Simulation summary

Formula	Symmetry	System	Method	Remark	Result
Ru5Pt4	I4/mmm	-	SevenNet-l3i5 (machine-learned potential)	-	cell volume per atom 14.6 Å3/atom
Al₃Co₃Nb₂TaLi₃	Imm2, orthorhombic	-	DFT-HSE06	-	Debye temperature from elastic constants 559.1 K
Bi₂KSbO₆	R3, rhombohedral	V_K⁰ center, 40-atom cell, from the pure elements	SevenNet-l3i5 (machine-learned potential)	doubtful: it relaxed to a cell whose proportions differ from the given one's by over 8%	ΔEf 2.88 eV
B₅As₃Sb₂	C2, monoclinic	(100) face, 11.7 Å film	DFT-HSE06	doubtful: it includes the strain energy of another functional's geometry	E_surf 1.78 J/m²